DFT results

According to HSE06 on r2SCAN geometries, 4H-SiC (P63mc) with P on 1.56% of the Si sites (7.6×10²⁰ cm⁻³) (periodic array of neutral dopants, site beside 4 C (quasi-cubic), at the undoped r2SCAN lattice, site symmetry 3m, no spin-orbit coupling) (remark: not checked against measurements; another form is close in energy, and other methods may prefer it) has an electron Fermi energy referenced to the conduction band edge of 0.271 eV. According to TASK on r2SCAN geometries, heavily aluminum-doped ZnO (P63mc, 2.78% of the zinc replaced, 1.2×10²¹ dopant atoms/cm³) (regularly spaced neutral dopants, constrained to the pristine r2SCAN cell, no SO coupling) (remark: not checked against measurements) has a height of the Fermi level above the conduction band bottom in the undoped crystal with the same free-electron density and a uniform neutralising background of 1.150 eV. At the LAK on r2SCAN geometries level, Ge (Fd-3m) with As on 0.463% of the Ge sites (2.0×10²⁰ cm⁻³) (periodic array of neutral dopants, at the undoped r2SCAN lattice, no spin-orbit coupling, conduction band edge taken at L) (remark: not checked against measurements; the sampled k-points may miss some valleys) shows an electron Fermi energy referenced to the conduction band edge of 0.178 eV. According to r2SCAN, InGaZnO4 (space group R3m) doped with 3.1×10²¹ cm⁻³ Si on 25% of the Ga sites (crystalline, separate Ga and Zn layers, periodic dopants (q = 0), undoped r2SCAN cell, w/o SOC) (remark: not checked against measurements) has an E_F relative to the CB edge (undoped host, rigid bands, equal number of added electrons) of 1.979 eV and a D(E_F) for rigid bands of the pure host at matched electron density of 3.4e+21 per eV per cm³.